Computed values

## gas-phase dissociation Y(NMe2)2(OH) → Y(NMe2)(OH) + NMe2
PBE0-D3(BJ)//ωB97X-D3(BJ) results
remark: not checked against measurements
bond dissociation energy at 0 K: 3.35 eV

## CoCl2(10-14) with a single CoCl2 unit added, reaction Co* + 2 Cl* + HCOOH(g) → CoCl(HCOO)(g) + HCl(g) at the added Co atom (originally bonded to 4 Cl), 1.49 nm² supercell
RPBE//r2SCAN+rVV10 results
remark: r2SCAN+rVV10 missed its lab check on which materials etch; its electronic state is in doubt
overall reaction energy per atom removed: 0.74 eV

## a free-standing (011) film of 8 cation layers cut from polar orthorhombic (Pca21) HfO2, polar axis c, with 2 H2O taken up on each face per 37 Å² cell
r2SCAN on r2SCAN+rVV10 geometries results
remark: the same calculation in r2SCAN+rVV10 missed its lab check; includes the effect of the field from its faces' net charge; the bare film is only metastable
energy change from the bare film (per H2O taken up, negative if favorable): -1.718 eV

## N diffusion along the coincidence interface of Ru(0001) with N-terminated WC-type TaN(0001), 16:13 lattice match, 13.9° rotation, strains of 2.2% and 2.2% in TaN
PBEsol results
remark: the same calculation in r2SCAN missed its lab check; an idealized interface; some host atoms leave their sites in the lowest form
segregation energy from its most stable site in bulk Ru (negative if bound): -0.58 eV